Computed values

| Compound | Space group | System | Functional | Result | measured |
|---|---|---|---|---|---|
| In1 Mg1 O4 Rh1 | P4122 | - | DFT-r2SCAN | average on-site IFC (Mg) 176 N/m; average on-site IFC (In) 276 N/m; average on-site IFC (Rh) 514 N/m; average on-site IFC (O) 226 N/m | - |
| ordered CdTe0.5Se0.5 | P-4m2 | - | r2SCAN and r2SCAN+rVV10 | ωLO,max 191 cm-1 | CdTe0.5Se0.5 (alloy, wurtzite, P63mc): zone-centre LO phonon 194 cm⁻¹ (single crystal, 300 K, CdSe-like mode, average of A1 and E1, far-infrared reflectivity) |
| hexagonal tantalum diboride | - | for T = 600 K | DFT-r2SCAN | median free path ℓ of the phonons that carry heat 24 nm; median vg of heat-carrying phonons 2.7 km s⁻¹; median phonon lifetime (heat-carrying modes) 11 ps | - |
| Mn3 O12 P3 Sr1 | Imma | for T = 300 K | r2SCAN+U | a-axis phonon thermal conductivity κph 3.5 W/(m K); lattice thermal conductivity along the b axis 3.0 W/(m K); κ_lat (c axis) 4.4 W/(m K) | - |